r²SCAN run on TiMo4Cr (C2/m) finished: formation energy = -0.01 eV atom⁻¹
r²SCAN run on Y₄Ru₂CuZn (R3̄m, rhombohedral) finished: formation energy = -0.34 eV atom⁻¹
r²SCAN run on TlGaSiO₄ (P31c, trigonal) finished: formation energy = -2.24 eV atom⁻¹
r²SCAN run on Y₄GaSe₃ (Pm3̄m, cubic) finished: formation energy = -1.76 eV atom⁻¹
r²SCAN run on Cr₆MnFe (P4/mmm, tetragonal) finished: formation energy = 0.12 eV atom⁻¹
r2SCAN+rVV10 run on Ba₂CdThTe₅ (Cmc2₁, orthorhombic) finished: formation energy = -1.55 eV atom⁻¹
r²SCAN run on TaNbNiP (P2₁/m, monoclinic) finished: formation energy = -0.77 eV atom⁻¹
r²SCAN run on CaMg6Zn6 (P6/mmm) finished: formation energy = -0.14 eV atom⁻¹